DFT results

- CCa₃Te [Pm3̄m, #221]: r2SCAN compression modulus 47 GPa